Computed values

Within DFT (PBE), As4 Hf5 Mn1 (C2/m) is found to have an electronic density of states near the Fermi level (within about 0.4 eV) of 0.525 states/eV per atom, a spin polarization near the Fermi level of 10.11 % and a largest local magnetic moment (spin contribution) of 1.841 μB.
Within DFT (PBEsol), a neutral native Mg interstitial in Cd3 Mg1 Se4 (R-3m) (cell size N_atoms = 32) is found to have an electronic density of states near the Fermi level (within about 0.4 eV) of 0.087 states/eV per atom.
C-site B (site 1 of 3) in tin carbide (P3m1) (1-in-12 replacement) was studied in DFT (PBE), where its electronic density of states near the Fermi level (within about 0.4 eV) equals 0.098 states/eV per atom.
N-site O (next to 3 In and 3 Ti) in In1 N3 Ti2 (P-3m1) (1-in-12 replacement) was studied in DFT (PBEsol), where its electronic density of states near the Fermi level (within about 0.4 eV) equals 0.295 states/eV per atom.
Within DFT (r2SCAN), the neutral Si vacancy (next to 4 C) in C3 Ge1 Si4 (P-4m2) (cell size N_atoms = 32) is found to have an electronic density of states near the Fermi level (within about 0.4 eV) of 0.157 states/eV per atom.
N3 Nb1 Ta1 V1 (P3) was studied in DFT (PBEsol), where its electronic density of states near the Fermi level (within about 0.4 eV) equals 0.210 states/eV per atom.
Within DFT (PBEsol), neutral Ge on the Si site (site 1 of 2) in Ca1 Ge2 Mg1 Si2 (R3m) (cell size N_atoms = 24) is found to have an electronic density of states near the Fermi level (within about 0.4 eV) of 0.221 states/eV per atom.
Pt2 S1 Se2 Te1 (Pm) was studied in DFT (r2SCAN), where its electronic density of states near the Fermi level (within about 0.4 eV) equals 0.244 states/eV per atom.
Within DFT (PBEsol), Ge-site As (next to 4 Si) in Ge3 Si2 Sn1 (P3m1) (1-in-12 replacement) is found to have an electronic density of states near the Fermi level (within about 0.4 eV) of 0.165 states/eV per atom.
Within rev-vdW-DF2, Pd-site Cd (14-fold site) in Pd2 Si4 Ti1 W1 (P4/mmm) (1-in-8 replacement) is found to have an electronic density of states near the Fermi level (within about 0.4 eV) of 0.453 states/eV per atom.
Within DFT (PBEsol), Fe-site Cu in Fe1 Li1 P1 (P4/nmm) (1-in-8 replacement) is found to have an electronic density of states near the Fermi level (within about 0.4 eV) of 0.396 states/eV per atom.
Within DFT (PBE), Cd1 O2 Zn1 (P4/mmm) is found to have an electronic density of states near the Fermi level (within about 0.4 eV) of 0.039 states/eV per atom.